First-principles data

At the r2SCAN+U, with Eu²⁺ and U = 5 eV level, EuCN2 in I4/mcm, No. 140 shows a r2SCAN+U bandgap with 4f electrons treated as valence of 1.33 eV. At the r2SCAN+U, with Eu²⁺ and U = 5 eV level, EuRhPt in Imma, No. 74 shows a r2SCAN+U bandgap with 4f electrons treated as valence of 0.00 eV. At the r2SCAN+U, with Eu²⁺ and U = 5 eV level, Eu4Cl7F in Pmn2_1, No. 31 shows a r2SCAN+U bandgap with 4f electrons treated as valence of 3.47 eV. According to r2SCAN+U, with Eu²⁺ and U = 5 eV, EuTeS3 in P2_1/m, No. 11 has a r2SCAN+U bandgap with 4f electrons treated as valence of 0.62 eV. According to r2SCAN+U, with Eu²⁺ and U = 5 eV, Eu3SnO in Pm-3m has a r2SCAN+U bandgap with 4f electrons treated as valence of 0.00 eV. At the r2SCAN+U, with Eu²⁺ and U = 5 eV level, PbEu3Te4 in Pmmm, No. 47 shows a r2SCAN+U bandgap with 4f electrons treated as valence of 1.30 eV. According to r2SCAN+U, with Eu²⁺ and U = 5 eV, SrEuSiO4 in Cmcm, No. 63 has a r2SCAN+U bandgap with 4f electrons treated as valence of 2.85 eV. At the r2SCAN+U, with Eu²⁺ and U = 5 eV level, EuSiSe3 in P2_1, No. 4 shows a r2SCAN+U bandgap with 4f electrons treated as valence of 2.08 eV. According to r2SCAN+U, with Eu²⁺ and U = 5 eV, LaEuScZrO6 in P2_1, No. 4 (U: 5, valence: 2) has a r2SCAN+U bandgap with 4f electrons treated as valence of 2.19 eV. According to r2SCAN+U, with Eu²⁺ and U = 5 eV, EuZnH4 in I4_1/a, No. 88 has a r2SCAN+U bandgap with 4f electrons treated as valence of 1.83 eV. At the r2SCAN+U, with Eu²⁺ and U = 5 eV level, Eu(PF6)Cl in R3m shows a r2SCAN+U bandgap with 4f electrons treated as valence of 4.14 eV. At the r2SCAN+U, with Eu²⁺ and U = 5 eV level, EuI2 in Pnma, No. 62 shows a r2SCAN+U bandgap with 4f electrons treated as valence of 3.21 eV.